Within PBE+D3, N_i[0] in zinc germanium nitride (space group P3m1) (supercell of 36 atoms) (remark: doubtful) is found to have a total spin magnetic moment of the cell of 0.001 μ_B and a largest atomic spin magnetic moment of 0.000 μ_B.

Within LDA, Bi_i[0] in Bi4O4Cl3Br (space group Amm2) (supercell of 24 atoms) is found to have a total spin magnetic moment of the cell of 0.999 μ_B and a largest atomic spin magnetic moment of 0.501 μ_B.

Cd substituting for Al (next to 4 As) in Al2PAs (space group R3m) (1 in 16) was studied in revPBE+D3(BJ) (remark: doubtful: the moment doesn't fit the electron count, so bands are partly filled on this k-mesh), where its total spin magnetic moment of the cell equals 0.555 μ_B and its largest atomic spin magnetic moment equals 0.131 μ_B.

Within LDA, Hf substituting for Nb in Ba4Nb2O9 (space group P63/m) (1 in 4) is found to have a total spin magnetic moment of the cell of 1 μ_B and a largest atomic spin magnetic moment of 0.134 μ_B.

V_In[0] in a sheet of indium monosulfide (supercell of 36 atoms) was studied in HSE06 (remark: doubtful), where its total spin magnetic moment of the cell equals 1 μ_B.

O_F in elpasolite-type InAgCs2F6 (8.33% O doping) was studied in mBJ, where its total spin magnetic moment of the cell equals 1 μ_B and its largest atomic spin magnetic moment equals 0.408 μ_B.

Within rSCAN, F_O (site 5 of 8) in MoVNbO8 (space group Cm) (6.25% F doping) is found to have a total spin magnetic moment of the cell of 1 μ_B and a largest atomic spin magnetic moment of 0.876 μ_B.

V_Ge[0] in Si2GeN4 (space group P21/m) (supercell of 28 atoms) was studied in r2SCAN, where its total spin magnetic moment of the cell equals 4 μ_B.